We ran optB88-vdW//r2SCAN+rVV10 on the reaction RuO4 → RuO3* + O* at a full inhibitor layer of ethanethiol (bound by EtSH → C2H5S* + ½ H2; 6.3 per nm²), less one molecule per cell, on bare Ru(0001) (1.57 nm² cell) (remark: not checked against measurements; the inhibitors move aside, over an unknown barrier) and found that its reaction energy to the adsorbed products, relative to the separated reactants is -3.58 eV.
We ran r2SCAN+rVV10//rev-vdW-DF2 on cyclo[CCCHCHCHCH]* → CCHCHCHCHC* on Mo(110) (remark: not checked against measurements) and found that its ΔE_rxn (species adsorbed separately) is -0.64 eV.